Simulation summary

compound	symmetry	system	theory	remark	result
InAlP2	R3m	+1.2% uniaxial strain along [11-20]	r2SCAN+rVV10	-	hole mass (harmonic mean over directions) 0.292 m_e; energy relative to the unstrained cell 1.109 meV/atom; uniaxial stress, positive in tension 1.286 GPa
rhombohedral C5Si3Ti2	R3m	+2.4% biaxial strain in the (0001) plane, other dimensions held	DFT (PBEsol)	doubtful	hole mass (harmonic mean over directions) 2.164 m_e
cubic double perovskite Ba2NbO6Y	-	-0.75% uniaxial strain along [111]	DFT (PBE)	doubtful	hole mass (harmonic mean over directions) 1.453 m_e
chalcopyrite AgAlTe2	-	+1.5% biaxial strain in the (001) plane	PBE+D3(BJ)	-	hole mass (harmonic mean over directions) 0.286 m_e; energy relative to the unstrained cell 1.735 meV/atom; mean in-plane stress, positive in tension 0.575 GPa
CuCrO2	C2/m	+1% biaxial strain in the (001) plane	DFT (PBEsol)	doubtful	hole mass (harmonic mean over directions) 1.645 m_e
Cs2PdC2	P-3m1	-	PBEsol+SOC	doubtful	hole mass (harmonic mean over directions) 0.625 m_e
orthorhombic MoSe2Te2W	Imm2	-	PBE+D3(BJ)	-	hole mass (harmonic mean over directions) 1.283 m_e
matlockite-type BaFI	P4/nmm	-	DFT (r2SCAN)	doubtful	hole mass (harmonic mean over directions) 1.022 m_e
orthorhombic Ba3O9Ti2Zr	Pmm2	+2% uniaxial strain along [001]	DFT (PBEsol)	doubtful	hole mass (harmonic mean over directions) 1.337 m_e
tetragonal In2Se4Zn	I-4	-	DFT (PBE)	-	hole mass (harmonic mean over directions) 0.266 m_e
Al5As4Sb	Cm	-	DFT (PBEsol)	-	hole mass (harmonic mean over directions) 0.372 m_e
orthorhombic O4ScTa	Cmc21	-	SCAN	doubtful	hole mass (harmonic mean over directions) 1.956 m_e